DFT (r2SCAN) predicts that hexagonal Zr₂AsP in P6₃/mmc, hexagonal has an interband imaginary permittivity ε″ at 0.5 eV of 50, an interband imaginary permittivity ε″ at 0.75 eV of 40, an interband imaginary permittivity ε″ at 1 eV of 34, an interband imaginary permittivity ε″ at 1.25 eV of 28, an interband imaginary permittivity ε″ at 1.5 eV of 22 and an interband imaginary permittivity ε″ at 2 eV of 18.
r2SCAN+rVV10 gives orthorhombic La₂PbSb in Cmcm, orthorhombic an interband imaginary permittivity ε″ at 3 eV of 13 and an interband imaginary permittivity ε″ at 5 eV of 9.1.
DFT (r2SCAN) gives hexagonal Ni₇Ge₄ in P6̄m2, hexagonal an interband imaginary permittivity ε″ at 3 eV of 9.0 and an interband imaginary permittivity ε″ at 5 eV of 12.
DFT (r2SCAN) predicts that rhombohedral La₃Ir₇Ge₂ in R3̄m, rhombohedral has an interband imaginary permittivity ε″ at 0.5 eV of 57, an interband imaginary permittivity ε″ at 0.75 eV of 67, an interband imaginary permittivity ε″ at 1 eV of 50, an interband imaginary permittivity ε″ at 1.25 eV of 47, an interband imaginary permittivity ε″ at 1.5 eV of 42 and an interband imaginary permittivity ε″ at 2 eV of 31.
DFT (r2SCAN) predicts that tetragonal Rh₂CuZn in P4/mmm, tetragonal has an interband imaginary permittivity ε″ at 3 eV of 13 and an interband imaginary permittivity ε″ at 5 eV of 4.9.
DFT (r2SCAN) predicts that tetragonal CaRhAs in I4₁md, tetragonal has an interband imaginary permittivity ε″ at 3 eV of 6.4 and an interband imaginary permittivity ε″ at 5 eV of 5.2.
DFT (r2SCAN) gives tetragonal Pd₂TaAl in P4/mmm, tetragonal an interband imaginary permittivity ε″ at 3 eV of 8.5 and an interband imaginary permittivity ε″ at 5 eV of 11.
r2SCAN+rVV10 predicts that orthorhombic Sr₂Pd₃Bi₄ in Fmmm, orthorhombic has an interband imaginary permittivity ε″ at 3 eV of 12 and an interband imaginary permittivity ε″ at 5 eV of 7.1.
DFT (r2SCAN) predicts that SrMg2Pd3 in P6/mmm has an interband imaginary permittivity ε″ at 3 eV of 7.0 and an interband imaginary permittivity ε″ at 5 eV of 4.2.
r2SCAN+rVV10 gives LaY4Te5 in Immm an interband imaginary permittivity ε″ at 3 eV of 1.7 and an interband imaginary permittivity ε″ at 5 eV of 9.0.
DFT (r2SCAN) gives hexagonal Nb₄C₃As in P6₃/mmc, hexagonal an interband imaginary permittivity ε″ at 3 eV of 14 and an interband imaginary permittivity ε″ at 5 eV of 10.
DFT (r2SCAN) predicts that MgZr2Zn in P4mm has an interband imaginary permittivity ε″ at 0.5 eV of 46, an interband imaginary permittivity ε″ at 0.75 eV of 51, an interband imaginary permittivity ε″ at 1 eV of 41, an interband imaginary permittivity ε″ at 1.25 eV of 36, an interband imaginary permittivity ε″ at 1.5 eV of 33 and an interband imaginary permittivity ε″ at 2 eV of 23.